Simulation summary

formula; symmetry; system; theory; result
MnScAsO; P4/nmm, no. 129; (001) biaxial strain, ε = +0.5%; CHGNet 0.3.0 (machine-learned potential); "strain energy 0.382 meV/atom; mean biaxial stress (tension positive) 0.717 GPa"
HgCu2GeS2Te2; Fmm2, no. 42; fixed Cu2HgSnS2Te2 cell; DFT-LDA; theoretical band-gap energy 0.00 eV
Ga2AlN2P; Imm2; -; MACE-MPA-0 (machine-learned potential); atomic volume 14.0 A^3/atom
BiSc2NaO6; R3, no. 146; -; SevenNet-0 (machine-learned potential); K_0 110 GPa